the reaction SiClCH3* → CH3* + SiCl* on Co(0001) / harmonic transition-state theory on rev-vdW-DF2 (remark: this method missed its lab check on barriers) / lg(k_fwd/s⁻¹) at 200 °C 3.8 / lg(k_fwd/s⁻¹) at 300 °C 5.3 / lg(k_fwd/s⁻¹) at 400 °C 6.3 / log10 of the reverse rate constant in s⁻¹ at 300 °C, per site at unit coverages 6.1
reaction Ti(CH3CH(CH3)O)2(NH3)* → Ti(CH3CH(CH3)O)2* + NH3* on N/Ti-terminated TiN(100) / harmonic transition-state theory on rev-vdW-DF2 (remark: this method missed its lab check on barriers) / lg(k_fwd/s⁻¹) at 200 °C 7.3 / lg(k_fwd/s⁻¹) at 300 °C 8.1 / lg(k_fwd/s⁻¹) at 400 °C 8.7 / log10 of the reverse rate constant in s⁻¹ at 300 °C, per site at unit coverages 8.0
reaction NiO(dmap)* → NiO* + dmap* on Ni(111), dmap: 1-dimethylamino-2-propoxide / harmonic transition-state theory on optB88-vdW//rev-vdW-DF2 (remark: the same calculation in rev-vdW-DF2 missed its lab check on barriers; the saddle has no imaginary mode on a rigid slab; DFT didn't follow the whole path) / lg(k_fwd/s⁻¹) at 200 °C 0.3 / lg(k_fwd/s⁻¹) at 300 °C 2.4 / lg(k_fwd/s⁻¹) at 400 °C 3.9 / log10 of the reverse rate constant in s⁻¹ at 300 °C, per site at unit coverages 8.3
surface reaction CH2CHCH* + O* ⟶ CH2CHC* + OH* on the Ru(0001) slab / harmonic transition-state theory on RPBE//rev-vdW-DF2 / log10 of the forward rate constant in s⁻¹ at 200 °C, per site at unit coverages -0.6 / log10 of the forward rate constant in s⁻¹ at 300 °C, per site at unit coverages 1.8 / log10 of the forward rate constant in s⁻¹ at 400 °C, per site at unit coverages 3.6 / log10 of the reverse rate constant in s⁻¹ at 300 °C, per site at unit coverages 4.4
the reaction cyclo[CH2CH2CH2CH2CH]* → cyclo[CH2CH2CH2CHCH]* + H* on Si-terminated C54-TiSi2(111) / harmonic transition-state theory on optB88-vdW//rev-vdW-DF2 (remark: the same calculation in rev-vdW-DF2 missed its lab check on barriers) / lg(k_fwd/s⁻¹) at 200 °C 1.7 / lg(k_fwd/s⁻¹) at 300 °C 3.7 / lg(k_fwd/s⁻¹) at 400 °C 5.1 / log10 of the reverse rate constant in s⁻¹ at 300 °C, per site at unit coverages 6.8
reaction MoH2Cp2* + O* → MoH2(cyclo[CCHCHCHCH])(Cp)* + OH* on Mo(111) / harmonic transition-state theory on rev-vdW-DF2 (remark: this method missed its lab check on barriers) / log10 of the forward rate constant in s⁻¹ at 200 °C, per site at unit coverages 6.4 / log10 of the forward rate constant in s⁻¹ at 300 °C, per site at unit coverages 7.6 / log10 of the forward rate constant in s⁻¹ at 400 °C, per site at unit coverages 8.4 / log10 of the reverse rate constant in s⁻¹ at 300 °C, per site at unit coverages -3.7
splitting of RhH(PF3)2* into co-products RhH(PF3)* and PF3* on the (111) face of rhodium / harmonic transition-state theory on r2SCAN+rVV10//rev-vdW-DF2 (remark: the same calculation in rev-vdW-DF2 missed its lab check on barriers; a bond is so stretched that an adsorbate may be little more than its pieces; a ligand is bound by another atom than usual; the slab's lower magnetic state isn't used) / lg(k_fwd/s⁻¹) at 200 °C 11.4 / lg(k_fwd/s⁻¹) at 300 °C 11.7 / lg(k_fwd/s⁻¹) at 400 °C 11.8
the reaction NH3* + F* → NH2* + HF* on Al-terminated θ-CuAl2(001) / harmonic transition-state theory on r2SCAN+rVV10//rev-vdW-DF2 (remark: the same calculation in rev-vdW-DF2 missed its lab check on barriers) / log10 of the forward rate constant in s⁻¹ at 200 °C, per site at unit coverages -3.3 / log10 of the forward rate constant in s⁻¹ at 300 °C, per site at unit coverages -0.7 / log10 of the forward rate constant in s⁻¹ at 400 °C, per site at unit coverages 1.2 / log10 of the reverse rate constant in s⁻¹ at 300 °C, per site at unit coverages 7.9
CH3CO(a) → CH2CO(a) + H(a) on the Ir(111) facet / harmonic transition-state theory on r2SCAN+rVV10//rev-vdW-DF2 (remark: the same calculation in rev-vdW-DF2 missed its lab check on barriers) / lg(k_fwd/s⁻¹) at 200 °C 4.0 / lg(k_fwd/s⁻¹) at 300 °C 5.4 / lg(k_fwd/s⁻¹) at 400 °C 6.4 / log10 of the reverse rate constant in s⁻¹ at 300 °C, per site at unit coverages 6.3
SiHF(a) → SiF(a) + H(a) on the Si-terminated (110) face of Mo3Si / harmonic transition-state theory on r2SCAN+rVV10//rev-vdW-DF2 (remark: the same calculation in rev-vdW-DF2 missed its lab check on barriers) / lg(k_fwd/s⁻¹) at 200 °C 10.3 / lg(k_fwd/s⁻¹) at 300 °C 10.8 / lg(k_fwd/s⁻¹) at 400 °C 11.2
dissociation of adsorbed Co(CH2CHCH2) into adsorbed Co(CH2CHCH) and H on Co/Si-terminated CoSi(100) at a preadsorbed Si coverage of 15.4 nm⁻², slab area 1.17 × 10⁻¹⁴ cm² per cell / harmonic transition-state theory on RPBE//rev-vdW-DF2 (remark: the surface itself rearranges; the layer rearranges into a higher form than its reference, and a lower one may exist; the barrier may be too low, as DFT didn't follow the whole path) / lg(k_fwd/s⁻¹) at 200 °C 0.4 / lg(k_fwd/s⁻¹) at 300 °C 2.6 / lg(k_fwd/s⁻¹) at 400 °C 4.1 / log10 of the reverse rate constant in s⁻¹ at 300 °C, per site at unit coverages 3.4
surface reaction Al(C2H5)2Cl_ads → Al(C2H5)Cl_ads + C2H5_ads at the Al/Co-terminated (110) surface of CoAl / harmonic transition-state theory on optB88-vdW//rev-vdW-DF2 (remark: the same calculation in rev-vdW-DF2 missed its lab check on barriers) / lg(k_fwd/s⁻¹) at 200 °C 11.3 / lg(k_fwd/s⁻¹) at 300 °C 11.5 / lg(k_fwd/s⁻¹) at 400 °C 11.6 / log10 of the reverse rate constant in s⁻¹ at 300 °C, per site at unit coverages 7.9 / log10 of the probability of reaction per surface impingement from the gas at 300 °C 0.0